r²SCAN predicts that Li₂BC (P3m1) has a shear modulus of 54 GPa and a Young's modulus of 134 GPa.